LAK ΔSCF on r²SCAN geometries run on amorphous InGaZnO4 quenched at 3 K/ps, O atom (of a hydroxyl; neighbours In at 2.19 Å (which has 6 O), In at 2.20 Å (5 O), In at 2.29 Å (5 O); H at 0.997 Å; 1.0 Å from the defect) at interstitial H (charge +1; as a hydroxyl; nearest metals In at 2.5 Å, In at 2.7 Å, In at 2.7 Å, Zn at 2.7 Å and Ga at 2.7 Å) (remark: a learned potential made the glass; without the cell's charged background, about 0.2 eV higher per unit of positive charge) finished: O 1s binding energy relative to the average for oxygen in the defect-free film = 1.75 eV
PBEsol + Landauer transport run on fcc Ir Σ3(111)[1-10] symmetric tilt GB (coherent twin) with Si solute, substituting for Ir, 5.21 solute atoms per nm² (remark: the same calculation in r2SCAN missed its lab check on pure metals' clean boundaries; may not be converged) finished: solute-induced increase in specific grain boundary resistance = 0.373 fΩ m², RA product = 0.469 fΩ m², electron reflection coefficient R (mean) = 47.4 %, G/A (Landauer) = 1.009 ×10¹⁵ S/m²